{"formula": "2H-molybdenum diselenide", "sg": "P63/mmc, hexagonal", "case": "point defect F_i", "xc": "hybrid DFT (HSE06)", "remark": "a lower state may be missing; this method missed its lab check", "highest stable defect charge state [e]": 0.00, "minimum stable charge q_min [e]": -1}